| Crystal | Symmetry | Case | Method | Electronic density of states near the Fermi level (within about 0.4 eV) [states/eV per atom] |
|---|---|---|---|---|
| ZnPt3Ba2Si4 | P-4m2 | neutral zinc-on-platinum antisite defect (5-fold site), 30-atom host supercell | r2SCAN+D3(BJ)-ATM | 0.416 |
| WNb2Hf2C5 | R3m | - | v2-sregTM | 0.286 |
| AgCa2 | Pnma | - | r²SCAN | 0.764 |
| Ga4Au7Y3 | P-1 | mercury on the gallium site (5-fold site), 1/8 substitution | PBEsol | 0.485 |